DFT results

Formula & Case & Theory & Distance from the Ta atom to its nearest neighbour, As (charge +2) [Å] & Displacement of the Ta atom from the lattice site (charge +2) [Å] & Distance from the Ta atom to its nearest neighbour, As (charge +1) [Å] & Displacement of the Ta atom from the lattice site (charge +1) [Å] & Distance from the Ta atom to its nearest neighbour, As (charge 0) [Å] & Displacement of the Ta atom from the lattice site (charge 0) [Å] \\
\hline
CuAu-ordered GaAlAs₂ & Ta_Ga, alloy with ordered site occupancies & DD-RSH-CAM & 2.46 & 0.04 & 2.49 & 0.02 & 2.51 & 0.02 \\